Calculations on a Si atom (bonded to 4 O at 1.58 to 1.74 Å; 2.3 Å from the defect's centre; 2.4 Å into the amorphous SiO2 from the interface) at interstitial H (charge +1; 1.3 Å into the amorphous SiO2 from the interface) in a stack of SiO2 on Si(110) with HSE06 ΔSCF (remark: atoms' shifts narrowly missed their lab check; one small model of the interface; the frozen core made Si's shifts 12% too large in test molecules) yield a Si 2p CLS vs. the same atom with the defect absent of 1.32 eV.
With r2SCAN ΔSCF, we obtain for interstitial nickel paired with a substitutional carbon dopant in diamond cubic Si [Fd-3m] (charge 0, atom: Si with 1 C at 2.00 Å, 1 Ni at 2.26 Å and 3 Si at 2.39 to 2.49 Å, 2.0 Å from the defect) (remark: such values missed their lab check; one k-point can split like atoms by about 0.3 eV; the frozen core may make Si's shifts 10 to 20% too large) a Si 2p core-level shift (CLS) referenced to the ideal bulk crystal of 0.63 eV, an initial-state Si 2p binding-energy shift with respect to the pristine crystal of 0.66 eV and a screening contribution to the Si 2p binding-energy shift with respect to the pristine crystal of -0.03 eV.